## trigonal HfAgRbF<sub>6</sub> (P312)
DFT (r2SCAN) results
ΔH<sub>f</sub>: -3.21 eV per atom

## rhombohedral AlGa<sub>4</sub>BN<sub>6</sub> (R3)
mBEEF results
ΔH<sub>f</sub>: -0.75 eV per atom